First-principles data

a C dangling bond (backed by three Si) near the interface of SiO2 on 4H-SiC(11-20) (0.8 Å into the 4H-SiC from interface 2, total charge 0, reaction: C• + H2 → C-H + H) was studied in hybrid DFT (HSE06) (remark: one path at one site in one model; this method missed its lab check), where its energy of the initial state relative to the neutral dangling bond alone and H2 in the gas equals 0.12 eV, its energy of the transition state relative to the neutral dangling bond alone and H2 in the gas equals 0.99 eV, its energy of the final state relative to the neutral dangling bond alone and H2 in the gas equals 0.31 eV and its reaction energy from separated reactants to separated products equals 0.21 eV.